First-principles data

At the PBEsol on HSE06 geometries level, an O vacancy (charge +2; 3.0 Å into the amorphous Al2O3 from the interface; nearest its centre are O at 1.7 Å, Al at 2.1 Å and Al at 2.3 Å) in a stack of amorphous ZrO$_2$/amorphous Al$_2$O$_3$ heterostructure (remark: atoms' shifts narrowly missed their lab check; one small model of the interface; includes a wider rearrangement of the stack) shows an initial-state O 1s XPS shift produced by the defect at a single atomic site 1.7 Å from its center of 0.43 eV, an initial-state Al 2p XPS shift produced by the defect at a single atomic site 2.1 Å from its center of 0.47 eV, an initial-state Al 2p XPS shift produced by the defect at a single atomic site 2.3 Å from its center of 0.16 eV, an initial-state Al 2p XPS shift produced by the defect at a single atomic site 2.4 Å from its center of 0.88 eV, a defect-induced initial-state O 1s binding-energy shift for one atom 2.5 Å from the defect center (lower-valued of 2 site types at that distance) of 0.47 eV and an initial-state O 1s BE shift due to the defect for the atom with the higher of 2 distinct values 2.5 Å from its center of 0.62 eV.